Calculated properties

CoHfGe (Pnma) by PBEsol+DMFT at 600 K with a fixed double counting, paramagnetic -> gap in the paramagnetic DMFT spectral function 0.0 eV, m*/m_band (DMFT) 1.37, DMFT electronic specific heat coefficient per formula unit 9.3 mJ/(mol K²), highest DMFT-calculated instantaneous local moment along the quantization axis 1.43 μB, largest screened local moment along one axis from paramagnetic DMFT 0.28 μB
Fe5B2 (Cmmm) by PBEsol+DMFT at 600 K with a fixed double counting, paramagnetic -> gap in the paramagnetic DMFT spectral function 0.0 eV, instantaneous on-site magnetic moment m_inst (DMFT) 2.468 μB, DMFT local moment m_loc on long timescales 2.01 μB